Calculations on the Rh/TaN/Rh via interface, fcc Rh(111) on both sides, with 7 atomic planes of N-terminated rock-salt TaN(111) (bottom-up layer order, 4:3:4 surface meshes in the common cell, largest strain 0.1%, in-plane misorientation of close-packed rows 30° between layers 1 and 2 and 30° between layers 2 and 3, crystal axes of the two leads aligned) with r2SCAN (remark: an idealized interface; a layer is distorted or partly rebuilt) yield an interfacial interlayer distance at the lower Rh/TaN interface of 2.73 Å, a minimum Rh–N separation across the lower Rh/TaN interface of 3.18 Å and a minimum Rh–Ta separation across the lower Rh/TaN interface of 2.67 Å.